When a sulfur substitutional on arsenic in CuAu-I GaAlAs$_2$ (atomically ordered alloy, each species in equilibrium with its pure elemental phase) is calculated with rev-vdW-DF2 with HSE06 band edges (remark: not checked against measurements), the formation energy with Fermi level in mid gap is -0.46 eV and the most stable charge with Fermi level in mid gap is 1 e. We ran HSE06 hybrid DFT on an antimony substitutional on arsenic in alpha-diarsenic tritelluride (4i site, CN = 3 (Te), d$_{avg}$ = 2.67 Å, each μ equal to that of the pure element) (remark: not checked against measurements) and found that its formation energy with Fermi level in mid gap is -0.34 eV, its most stable charge with Fermi level in mid gap is 0.00 e and its formation energy with Fermi level at valence band top (charge 0) is -0.34 eV. We ran rev-vdW-DF2 with HSE06 band edges on a zinc substitutional on zirconium in lead zirconate titanate 50/50 in #160 (atoms exchanged with reservoirs of the pure elements) (remark: not checked against measurements) and found that its formation energy with Fermi level in mid gap is 6.06 eV and its most stable charge with Fermi level in mid gap is -2 e. We ran r2SCAN with HSE06 band edges on substitutional chromium in diamond cubic elemental silicon (atoms exchanged with reservoirs of the pure elements) (remark: not checked against measurements) and found that its formation energy with Fermi level in mid gap is 2.38 eV and its most stable charge with Fermi level in mid gap is 0.00 e. When a carbon substitutional on bismuth in rhombohedral dibismuth tritelluride in #166 (atoms exchanged with reservoirs of the pure elements) is calculated with rev-vdW-DF2 with HSE06 band edges (remark: not checked against measurements), the formation energy with Fermi level in mid gap is 4.69 eV and the most stable charge with Fermi level in mid gap is 0.00 e. We ran rev-vdW-DF2 with HSE06 band edges on a cobalt interstitial in wurtzite aluminium nitride (atoms exchanged with reservoirs of the pure elements) (remark: a lower state may be missing; not checked against measurements) and found that its formation energy with Fermi level in mid gap is 5.46 eV and its most stable charge with Fermi level in mid gap is 1 e. When a cobalt interstitial in In$_3$AlAs$_4$ in #215 (atomically ordered alloy, each species in equilibrium with its pure elemental phase) is calculated with rev-vdW-DF2 with HSE06 band edges (remark: a lower state may be missing; not checked against measurements), the formation energy with Fermi level in mid gap is 2.03 eV and the most stable charge with Fermi level in mid gap is 1 e. When a titanium interstitial in InAl$_7$N$_8$ in #8 (atomically ordered alloy, each species in equilibrium with its pure elemental phase) is calculated with rev-vdW-DF2 with HSE06 band edges (remark: a lower state may be missing; an unsure finite-size correction; not checked against measurements), the formation energy with Fermi level in mid gap is 3.91 eV and the most stable charge with Fermi level in mid gap is 3 e.